{"formula": "Al4Ca", "sg": "I4/mmm", "case": "Al monovacancy, the 4e Al site", "xc": "PBEsol + dilute-defect thermodynamics", "remark": "not checked against measurements", "E_f,eff (low T, stoichiometric composition) [eV]": 0.58}
{"formula": "titanium disilicide", "sg": "Fddd", "case": "Ti monovacancy, with a the shortest axis and c the longest", "xc": "RPBE + dilute-defect thermodynamics", "remark": "not checked against measurements", "E_f,eff (low T, stoichiometric composition) [eV]": 2.26}
{"formula": "pentamolybdenum trisilicide", "sg": "I4/mcm", "case": "Mo on the Si site, the 4a Si site", "xc": "PBEsol + dilute-defect thermodynamics", "remark": "not checked against measurements", "E_f,eff (low T, stoichiometric composition) [eV]": 2.16}
{"formula": "calcium disilicide", "sg": "R-3m", "case": "Si interstitial", "xc": "PBEsol + dilute-defect thermodynamics", "remark": "not checked against measurements", "E_f,eff (low T, stoichiometric composition) [eV]": 1.73}
{"formula": "Ni2Al3", "sg": "P-3m1", "case": "interstitial Ni", "xc": "PBEsol + dilute-defect thermodynamics", "remark": "not checked against measurements", "E_f,eff (low T, stoichiometric composition) [eV]": 0.57}
{"formula": "Pt2Si", "sg": "I4/mmm", "case": "Pt on Si's site", "xc": "PBEsol + dilute-defect thermodynamics", "remark": "not checked against measurements", "E_f,eff (low T, stoichiometric composition) [eV]": 2.83}
{"formula": "IrAl", "sg": "Pm-3m", "case": "Ir monovacancy", "xc": "PBEsol + dilute-defect thermodynamics", "remark": "not checked against measurements; may not be converged with the cell's size; defects are too plentiful for the dilute model", "E_f,eff (low T, stoichiometric composition) [eV]": 0.08}
{"formula": "Pt2Al3", "sg": "P-3m1", "case": "Al on Pt's site", "xc": "r²SCAN + dilute-defect thermodynamics", "remark": "not checked against measurements", "E_f,eff (low T, stoichiometric composition) [eV]": 1.85}